* monoclinic HfO$_{2}$ (space group P2$_{1}$/c, no. 14), vacancy on the oxygen sublattice next to a substitutional barium impurity at the hafnium site, charge -3, spin 1/2, on the O site with 3 Hf at a mean 2.08 Å, about C1 symmetry, nucleus: Hf with 7 O at 2.05 to 2.24 Å, 3.49 Å from the atom with the most spin: r2SCAN on HSE06 geometries site spin magnetisation (Voronoi-cell integration) 0.007 electrons
* 4H-SiC, silicon interstitial, 4H polytype, charge +1, spin 1/2, about C1 symmetry, nucleus: Si with 4 C at 1.82 to 2.03 Å and 1 Si at 2.35 Å, 3.43 Å from the atom with the most spin: DD-PBE0 on HSE06 geometries (remark: this charge is never the stable one; probably depends on the cell's size; sensitive to the k-mesh) site spin magnetisation (Voronoi-cell integration) 0.066 electrons
* cubic Y$_{2}$O$_{3}$, substitutional hafnium impurity at the yttrium site next to a substitutional fluorine impurity at the oxygen site, charge -2, spin 1, on the Y site with 6 O at a mean 2.28 Å, about C1 symmetry, nucleus: Y with 5 O at 2.23 to 2.38 Å, with the most spin: PBEsol on HSE06 geometries site spin magnetisation (Voronoi-cell integration) 0.199 electrons
* ordered Hf$_{0.5}$Zr$_{0.5}$O$_{2}$ (space group Pc, no. 7), substitutional cobalt impurity at the hafnium site, polar orthorhombic phase, Hf and Zr in alternate (001) planes, charge 0, spin 5/2, about C1 symmetry, nucleus: Hf with 7 O at 2.01 to 2.35 Å, 3.97 Å from the atom with the most spin: DD-PBE0 on HSE06 geometries (remark: a lower, rearranged state exists) site spin magnetisation (Voronoi-cell integration) -0.008 electrons
* diamond cubic Si (space group Fd$\bar{3}$m, no. 227), chromium in an interstitial position next to a substitutional gold atom, charge +1, spin 1, about C3v symmetry, nucleus: Si with 4 Si at 2.34 to 2.41 Å and 1 Cr at 2.50 Å, 2.5 Å from the atom with the most spin, mean of 3 alike: r2SCAN on HSE06 geometries (remark: may be spin-contaminated) site spin magnetisation (Voronoi-cell integration) 0.041 electrons
* alpha-quartz SiO$_{2}$, oxygen interstitial next to a substitutional zirconium impurity at the silicon site, charge +1, spin 1/2, about C1 symmetry, nucleus: Si with 4 O at 1.60 to 1.62 Å, 3.61 Å from the atom with the most spin: DD-PBE0 on HSE06 geometries site spin magnetisation (Voronoi-cell integration) 0.000 electrons
* Ge-I, sulfur-vacancy complex, at the measured lattice, charge -1, spin 1/2, about Cs symmetry, nucleus: Ge with 4 Ge at 2.45 to 2.49 Å, 4.33 Å from the atom with the most spin, mean of 2 alike: r2SCAN on HSE06 geometries (remark: probably depends on the cell's size; sensitive to the k-mesh) site spin magnetisation (Voronoi-cell integration) 0.036 electrons
* monoclinic ZrO2 (space group P21/c), Hf on Zr's site next to Ti on Zr's site, charge -2, spin 1, about C1 symmetry, nucleus: Hf with 7 O at 2.08 to 2.27 Å, part of the defect, 3.4 Å from the atom with the most spin: r2SCAN on HSE06 geometries site spin magnetisation (Voronoi-cell integration) 0.012 electrons